Calculated properties

- hydroxylated wurtzite ZnO(0001), with 5.6 bridging OH per nm², surface Zn atom (bonded to 3 O; 1.5 Å below the adsorbate-free surface's top heavy atom) beside reacted AlMe3 (split into C2H6Al (on O) and CH3 (on Zn)), coverage 0.92 per nm²: r²SCAN+rVV10 (remark: the slab has an unscreened polarization field; other products may be lower) shortest Zn–O bond 1.91 Å, longest Zn–O bond 1.93 Å